According to r2SCAN+rVV10, the reaction Al-O + H2S → Al-SH + H-O of one molecule with one Al-O bond in amorphous LaAlO3 network (in the product, for one typical 1.72 Å Al–O bond, with the attacked Al bonded to 4 O and the leaving O to 1 Al and 2 La at 127° and 127° to the bond) (remark: a learned potential made the glass; other bonds change too; the molecule falls apart with no barrier; the attacked bond doesn't fully break) has a d(Al–O) between the attacked and leaving atoms of 1.87 angstrom, an Al(attacked)–S(molecule) distance of 2.40 angstrom, a separation of the migrating hydrogen from the molecule-derived sulfur of 2.48 angstrom and an interatomic distance between the departing O and the migrating H of 0.97 angstrom.
At the r2SCAN+rVV10 level, the reaction Al-O + H2 → Al-H + H-O of one molecule with one Al-O bond in amorphous Zr2Al2O7 network (at one 2.08 Å bond picked as typical, with the attacked Al bonded to 5 O, and the leaving O to 2 Al and 2 Zr at angles of 91°, 94° and 109° to the bond, with the molecule beside it, before it reacts) (remark: a learned potential made the glass) shows a d(Al–O) between the attacked and leaving atoms of 2.62 angstrom, a distance between the attacked Al and the attacking H of the molecule of 2.91 angstrom, a distance between the attacking H of the molecule and the transferred H of 0.74 angstrom and an interatomic distance between the departing O and the migrating H of 2.81 angstrom.